First-principles data

1. cesium potassium cobalt selenide (CsK2Co3Se6) (C2/m): DFT (PBEsol) (remark: doubtful) hole mass (harmonic mean over directions) 1.830 m_e
2. yttrium scandium aluminum nitride (YSc2AlN4) (Pm): rMS-RPBEl hole mass (harmonic mean over directions) 0.521 m_e
3. AgCuCdSiS4 (I-4): DFT (r2SCAN) hole mass (harmonic mean over directions) 0.591 m_e
4. Bi1 Sc3 Se1 Te5 (Cm): r2SCAN+rVV10 (remark: doubtful) hole mass (harmonic mean over directions) 0.553 m_e